According to HSE, neutral Cu at an interstitial site (Cuᵢ) in tetragonal BeHgZn₂Te₄ [I4̄] (32-site supercell, all Δμ = 0 relative to the elemental phases) (remark: doubtful: it includes the strain energy of another functional's geometry) has a formation energy of 2.1 eV.

At the GGA-PBEsol level, Li$_3$Ag$_2$O$_4$ [C2/m] shows a density of 5.074 g/cm³, a mean distance to the nearest neighbour of 1.958 Å, a lattice constant a of 10.39 Å, a lattice constant b of 3.008 Å, a lattice constant c of 7.267 Å and a β of the conventional cell of 120.0 °.